Calculated properties

AuSn2 (space group Pbca), -0.75% biaxial strain in the (001) plane by PBE → maximum distance from Au to its first-shell neighbors 2.868 angstrom, strain component in the direction normal to (001) 0.809 %
orthorhombic ThAu (space group Cmcm), -1.5% biaxial strain parallel to (001) by r2SCAN → maximum distance from Au to its first-shell neighbors 3.234 angstrom, strain component in the direction normal to (001) 1.842 %